Crystal & Symmetry & Case & Method & Remark & Energy of formation [eV] \\
\hline
trigonal CoAu₂Cu₃Sn₆ & P3m1 & neutral Vac_Sn (site 3 of 6), 36-site supercell, all Δμ = 0 relative to the elemental phases & LDA & doubtful: it includes the strain energy of another functional's geometry & 1.85 \\
rhombohedral Sr₂ScRuO₆ & R3̄ & neutral Sc_Sr, 30-site supercell, all Δμ = 0 relative to the elemental phases & HSE06 & not the ground state; doubtful: it includes the strain energy of another functional's geometry & -0.52 \\
monoclinic BSF & P2₁/m & neutral Vac_B, 24-site supercell, all Δμ = 0 relative to the elemental phases & LDA & doubtful: it includes the strain energy of another functional's geometry & 3.89 \\
tetragonal TiCrAl₆ & P4/mmm & neutral Vac_Ti, 32-site supercell, all Δμ = 0 relative to the elemental phases & HSE06 & doubtful: it includes the strain energy of another functional's geometry & 2.59 \\